First-principles data

Al3InAs4 [P-43m], point defect Cr_In, an ordered alloy by r²SCAN => local magnetic moment on the Cr atom in charge state -1, within its PAW sphere 3.30 μB, local magnetic moment on the Cr atom in charge state -2, within its PAW sphere 3.58 μB
Zn3MgSe4 [P-43m], point defect Cr_Mg, an ordered alloy by r²SCAN => local magnetic moment on the Cr atom in charge state 0, within its PAW sphere 3.37 μB, local magnetic moment on the Cr atom in charge state -1, within its PAW sphere 3.75 μB